crystal & space group & functional & hydrogenic donor binding energy [meV] & effective donor Bohr radius a$_D$ [Å] & total (electronic + ionic) dielectric constant ε$_0$ for screening of a point charge \\
\hline
CdSiAs$_2$ & #33 & r2SCAN meta-GGA & 6.5 & 82.8 & 13.4 \\